{"formula": "diamond cubic Si", "sg": "Fd-3m", "case": "Al on Si's site next to interstitial C, charge -1, Cs symmetry, local vibrational mode: the 3rd highest of 3, mostly of atoms other than the defect's C", "xc": "PBEsol at r2SCAN's lattice", "harmonic wavenumber for a supercell of 64 lattice sites with single-k-point sampling [cm^-1]": 526}